First-principles data

crystal  symmetry  theory  result
ZrNb2Pt  P4_2/mmc, No. 131  PBEsol  density of states within about 0.2 eV of the Fermi level 0.735 states/eV per atom; shear modulus (Hill average) 89.79 GPa; Young's modulus (Hill average) 233.8 GPa; elastic constant C11 382.4 GPa; elastic constant C12 120.6 GPa; elastic constant C13 103.7 GPa
TaAlCu4  F-43m, No. 216  r²SCAN+rVV10  density of states within about 0.2 eV of the Fermi level 0.836 states/eV per atom
Pb3As4  P-43m, No. 215  mBEEF  density of states within about 0.2 eV of the Fermi level 0.090 states/eV per atom
ScAsS2  C2/c  LAK  density of states within about 0.2 eV of the Fermi level 0.196 states/eV per atom